Calculated properties

[harmonic transition-state theory on optB88-vdW//rev-vdW-DF2] reaction RuCp2* → Ru(cyclo[CCHCHCHCH])(Cp)* + H* on Ru(10-11) (remark: the same calculation in rev-vdW-DF2 missed its lab check on barriers; an adsorbate's ring lies on the surface, and has nearly left its metal): log10 of the backward rate constant in s⁻¹ (300 °C, per site at unit coverages) = -16.1
[harmonic transition-state theory on RPBE//rev-vdW-DF2] the reaction CH3CH2OH* → CH2CH2OH* + H* on Mo(110) precovered with 10.7 CO per nm², 1.12 nm² cell (remark: the barrier may be too high, as the path starts above the reactants' lowest state): log10 of the backward rate constant in s⁻¹ (300 °C, per site at unit coverages) = 4.7, log10 of the reaction probability per collision from the gas (300 °C, if the layer doesn't block it) = -30.7
[harmonic transition-state theory on rev-vdW-DF2] Cl loss from adsorbed NiCl2 to give NiCl* and Cl* on the Ni/Si termination of NiSi(111) after preadsorption of 2.6 H atoms nm⁻², 1.16 nm² cell (remark: this method missed its lab check on clean surfaces' barriers; the layer rearranges into a higher form than its reference, and a lower one may exist): log10 of the backward rate constant in s⁻¹ (300 °C, per site at unit coverages) = 6.1, log10 of the reaction probability per collision from the gas (300 °C, if the layer doesn't block it) = 0.0
[harmonic transition-state theory on r2SCAN+rVV10//rev-vdW-DF2] CH3OH(a) → CH2OH(a) + H(a) on the Rh(111) surface with a preadsorbed oxygen density of 11.9 atoms/nm², 1.01 nm² cell (remark: the same calculation in rev-vdW-DF2 missed its lab check on clean surfaces' barriers; the layer rearranges into a higher form than its reference, and a lower one may exist; the barrier may be too high, as the path starts above the reactants' lowest state; the slab's lower magnetic state isn't used): log10 of the backward rate constant in s⁻¹ (300 °C, per site at unit coverages) = 10.4
[harmonic transition-state theory on RPBE//rev-vdW-DF2] reaction Si3H8* → SiH3SiH2* + SiH3* on Ni-terminated δ-Ni2Si(100) (axes b < a < c) precovered with 2.9 PF3 per nm², 1.05 nm² cell (remark: the layer rearranges into a higher form than its reference, and a lower one may exist; the barrier may be too low, as DFT didn't follow the whole path): log10 of the backward rate constant in s⁻¹ (300 °C, per site at unit coverages) = 0.1, log10 of the reaction probability per collision from the gas (300 °C, if the layer doesn't block it) = -0.1
[harmonic transition-state theory on r2SCAN+rVV10//rev-vdW-DF2] NH3* → NH2* + H* on Ir(211) already carrying 9.1 × 10¹⁴ NH/cm², 1.09 nm² cell (remark: the same calculation in rev-vdW-DF2 missed its lab check on clean surfaces' barriers; the layer rearranges into a higher form than its reference, and a lower one may exist): log10 of the backward rate constant in s⁻¹ (300 °C, per site at unit coverages) = 3.4
[harmonic transition-state theory on rev-vdW-DF2] reaction EtCpH* → (EtCp)* + H* on Si-terminated NiSi2(111) precovered with 13.0 Si per nm², 1.15 nm² cell, EtCpH: 1-ethylcyclopentadiene (remark: this method missed its lab check on clean surfaces' barriers; the surface itself rearranges; the layer rearranges into a higher form than its reference, and a lower one may exist; the barrier may be too high, as the path starts above the reactants' lowest state): log10 of the backward rate constant in s⁻¹ (300 °C, per site at unit coverages) = 4.6
[harmonic transition-state theory on RPBE//rev-vdW-DF2] the reaction Hf(CH3O)(MeCp)2(CH3)* → Hf(CH3O)(MeCp)2(CH2)* + H* on Hf/N-terminated HfN(100): log10 of the backward rate constant in s⁻¹ (300 °C, per site at unit coverages) = 2.7, log10 of the reaction probability per collision from the gas (300 °C) = -18.5